Computed values

Q: What does DFT-PBE give for the (001) surface of NiFe [P2/m] (6.2 Å film)?
A: The work function Φ is 4.81 eV.

Task: estimate the rev-vdW-DF2 result for Ga substituting for Pb in PbSiSe3 [R3m] (14.3% Ga).
Answer: electronic density of states near the Fermi level (within about 0.4 eV) 0.181 states/eV per atom

Task: estimate the DFT-PBEsol result for the (111) surface of Ru [Fm-3m] (8.8 Å film).
Answer: electronic density of states near the Fermi level (within about 0.2 eV) 1.706 states/eV per atom

Q: What does DFT-PBE give for a neutral Hf-site vacancy (V$_{Hf}$) in HfZrO$_{4}$ [P$\bar{4}$2$_{1}$m] (24-atom cell, chemical potentials of the pure elements) (remark: doubtful: it includes the strain energy of another functional's geometry)?
A: The defect formation enthalpy ΔH$_{f}$ is 17.66 eV.